Calculated properties

With transition-state theory on PBEsol with r2SCAN+rVV10's prefactor, we obtain for a single Ru adatom on the Cu(100) surface whose outermost layer is one-quarter Si (remark: not checked against measurements; the adatom is metastable, as it's lower once it enters or rearranges the surface; functionals disagree on its spin; the added element's arrangement is assumed; the prefactor is assumed, and may be tenfold off) an exchange rate per path with a surface atom at 25 °C of 3.4e+10 s⁻¹ and an exchange rate per path with a surface atom at 100 °C of 9e+10 s⁻¹.
With transition-state theory on RPBE with PBEsol's prefactor, we obtain for a copper adatom on molybdenum (100) (remark: the same calculation in r2SCAN+rVV10 missed its lab check on barriers; probably depends on the cell's size; the prefactor is assumed, and may be tenfold off) an exchange rate per path with a surface atom at 25 °C of 1.4e-06 s⁻¹, an exchange rate per path with a surface atom at 100 °C of 0.0071 s⁻¹, an exchange rate per path with a surface atom at 250 °C of 120 s⁻¹ and an exchange rate per path with a surface atom at 400 °C of 27000 s⁻¹.